Computed values

DFT (PBEsol) gives rhombohedral CsLi2P (R-3m) (in the CsLi2As lattice) a computed band gap of 0.63 eV.
r2SCAN+rVV10 predicts that CaMgCu (P4/nmm) (remark: doubtful: it includes the strain energy of another functional's geometry) has a formation energy of -0.06 eV/atom.
DFT-LDA gives ScNbC2 (R-3m) a density of states within about 0.2 eV of the Fermi level of 0.160 states/eV per atom and a mean Fermi velocity of 5.303 10⁵ m/s.
HSE06 hybrid DFT gives orthorhombic Br2ClF4INa4 (Amm2) an electron effective mass of 2.69 m_e.
DFT (PBEsol) gives HfZr2B6 (P6/mmm) a bulk modulus of 254 GPa.
DFT (PBEsol) gives hexagonal GaInO7Zn4 (P63/mmc) (under biaxial strain of -3.6% in the (11-20) plane) (remark: without LO-TO splitting) a highest zone-center phonon of 656 cm-1.
TPSS gives SrPdP (P63/mmc) a volume of 22.2 Å³/atom.
TM predicts that tetragonal FeIr3 (P4/mmm) (under biaxial strain of +2.4% in the (110) plane) has a volume of 14.0 Å³/atom.
r2SCAN+D3(BJ) gives tetragonal AgSi3Sr (I4mm) (under biaxial strain of +2.4% in the (110) plane) a density of states within about 0.2 eV of the Fermi level of 0.213 states/eV per atom, an energy relative to the unstrained cell of 8.550 meV/atom and a mean in-plane stress, positive in tension of 2.894 GPa.
HSE06 hybrid DFT predicts that Mg3ZnSe4 (Cm) has a density of 3.686 g/cm³, a mean distance to the nearest neighbour of 2.523 Å, a lattice constant a of 15.36 Å, a lattice constant b of 4.172 Å, a lattice constant c of 7.237 Å and a β of the conventional cell of 118.1 °.
DFT (PBEsol) predicts that YRhC2 (Amm2) has a longitudinal speed of sound in a polycrystal of 6.278 km/s, a transverse speed of sound in a polycrystal of 3.381 km/s and an elastic Debye temperature of 478.2 K.
BEEF-vdW gives triclinic Ca3H2N4Sr (P1) a density of states within about 0.4 eV of the Fermi level of 0.393 states/eV per atom and an energy of mixing from Sr2N2H and Ca2N2H in the C2/c structure of 5.252 meV/atom.
RPA@r2SCAN predicts that cubic RhSn2 (Fm-3m) has a formation energy of -0.45 eV/atom.
HSE06 hybrid DFT gives triclinic F6FeTi (P-1) (remark: not the ground state; doubtful: it includes the strain energy of another functional's geometry) a formation energy of -3.23 eV/atom.
EAM (force field) gives tetragonal AuPdPtTi (I-4m2) a bulk modulus of 172 GPa.
r2SCAN meta-GGA gives cubic Ag2HfMg (Fm-3m) (remark: without LO-TO splitting) a highest zone-center phonon of 239 cm-1.
HISS predicts that Ti4MoWAl6 (C2/m) has a volume of 15.5 Å³/atom.
rev-vdW-DF2 predicts that Hf3MoSe5Te3 (P3m1) has a density of states within about 0.4 eV of the Fermi level of 0.385 states/eV per atom.
HSE06 hybrid DFT predicts that trigonal Ga4PSb3 (P3m1) has a computed band gap of 0.00 eV.
DFT (PBEsol) gives Ge7C (Amm2) (-0.8% biaxial strain in the (001) plane) a volume of 19.7 Å³/atom.
HSE06 hybrid DFT predicts that Y4AsBiSb2 (Cmmm) (-3.6% biaxial strain in the (001) plane) has a lowest optical phonon at the zone centre (negative if imaginary) of 63.94 cm⁻¹.
DFT (PBEsol) predicts that trigonal IrLiS2 (P-3m1) (remark: without LO-TO splitting) has a highest zone-center phonon of 352 cm-1.
MACE-MPA-0 (machine-learned potential) predicts that Cd5Se3Te2 (R3m) (remark: without LO-TO splitting) has a highest zone-center phonon of 179 cm-1.
r2SCAN meta-GGA gives tetragonal Ga3Ru2 (I4/mmm) (+1.5% uniaxial deformation along [100], cell otherwise fixed) a density of states within about 0.2 eV of the Fermi level of 0.348 states/eV per atom, an energy relative to the unstrained cell of 3.018 meV/atom and a uniaxial stress, positive in tension of 4.520 GPa.